Computed values

Compound; System; Functional; Remark; ²H quadrupole coupling constant C_Q [MHz]; Electric field gradient asymmetry parameter
amorphous InGaZnO4 of low density (5.53 g/cm³); "H atom (neighbours In at 1.88 Å (which has 4 O), In at 1.92 Å (5 O), In at 2.45 Å (4 O); nearest O at 2.34 and 2.46 Å) at an O vacancy holding two H (charge 0; as two H on metals; the missing O was bonded to 4 In; nearest metals In at 2.1 Å, In at 2.3 Å, In at 2.3 Å, In at 2.5 Å and Zn at 3.5 Å)"; DFT-r2SCAN; "such values missed their lab check, which had only other elements; a learned potential made the glass; the structure isn't a minimum in HSE06"; 0.039; 0.45
a-InGaZnO (In:Ga:Zn = 4:1:1); "H atom (of a hydroxyl; nearest O at 0.980 and 1.79 Å; its O has In at 2.13 Å (which has 5 O), In at 2.37 Å (5 O), In at 2.45 Å (6 O)) at interstitial H (charge -1; as a hydroxyl; nearest metals In at 2.4 Å, Zn at 2.5 Å, In at 2.5 Å, In at 2.8 Å and In at 2.9 Å)"; DFT-r2SCAN; "such values missed their lab check, which had only other elements; a learned potential made the glass; metals trap two of the electrons, and in HSE06 such forms are almost never as stable as charge +1; includes a lasting rearrangement of the glass"; 0.247; 0.06
In-Zn-O in the amorphous phase (In:Zn at. ratio 1:3); "H atom (neighbours Zn at 1.71 Å (which has 3 O), Zn at 1.72 Å (3 O); nearest O at 2.79 and 2.88 Å) at an O vacancy holding one H (charge -1; as H on metal; the missing O was bonded to 1 In and 3 Zn; nearest metals Zn at 2.0 Å, Zn at 2.1 Å, Zn at 2.4 Å, In at 2.5 Å and Zn at 3.1 Å)"; DFT-r2SCAN; "such values missed their lab check, which had only other elements; a learned potential made the glass; it may ionize in a larger cell; metals trap two of the electrons, and in HSE06 such forms are almost never as stable as charge +1; includes a lasting rearrangement of the glass"; 0.041; 0.77